Calculated properties

MnCu2Al Heusler alloy (Fm-3m)
functional: HISS
remark: without LO-TO splitting
highest optical phonon frequency at Γ: 260 cm⁻¹